Computed values

Q: What does r2SCAN+rVV10 give for O* on clean α-MoO$_3$(010) (adsorbate surface density 0.77 × 10¹⁸ m⁻²)?
A: The net charge of the adsorbed species by Bader partitioning is -0.39 e, the adsorption-induced vacuum level shift is 0.05 eV and the adsorbate spin magnetic moment from Hirshfeld partitioning (absolute value) is 0.00 μB.